Calculated properties

Calculations on an Ag16HgCd7Si8S32(100) slab (Cm, monoclinic) with r2SCAN meta-GGA yield a surface energy of 0.2 J/m².
Calculations on Sc5SiSe4 (I4/m, tetragonal) with DFT (PBEsol) yield a bulk modulus of 87 GPa.
Calculations on the (010) surface of monoclinic Ga2S3 (Cc) with RPBE (remark: relaxed again to a volume 10% larger than its try's) yield an adsorption energy of C by RPBE of 4.20 eV.
Calculations on LiIr4Al3 (I4/mmm, tetragonal) with r2SCAN meta-GGA yield a volume of 13 Å³ per atom.
Calculations on KNaLaTaO5 (P4/nmm, tetragonal) with r2SCAN meta-GGA yield a volume of 15 Å³ per atom.
With HSE06 hybrid DFT, we obtain for SbS (P21/c) a calculated least direct gap of 1.87 eV and a calculated band gap with spin-orbit coupling of 1.79 eV.
With r2SCAN meta-GGA, we obtain for cadmium metagermanate ilmenite (R-3, rhombohedral) a net magnetic moment of 0.0 μB per atom.
With an optimally tuned hybrid (PBE-based), we obtain for Mg6HfO8 (Fm-3m) a tuned share of exact exchange at short range of 31.0 % and a spread of the Wannier function that it's tuned on of 1.02 Å².
With r2SCAN meta-GGA, we obtain for an Y3Cu2Al7(02-21) slab (R-3m, rhombohedral) a surface energy of 1.4 J/m².
Calculations on Bi7Ta3O18 (C2/m, monoclinic) with HSE06 hybrid DFT yield a calculated band gap of 3.5 eV.
With the study of a defect (r2SCAN, against HSE06's band edges), we obtain for Cu on Be's site in BeZnSi2As4 (I-4) a defect's formation energy in mid-gap, under the growth that favours it of -0.03 eV and a defect's formation energy in mid-gap on its cheapest site, under the growth that favours it of -0.03 eV.
With r2SCAN meta-GGA, we obtain for La2Rh3Bi2 (I2_13, cubic) a net magnetic moment of 0.0 μB per atom.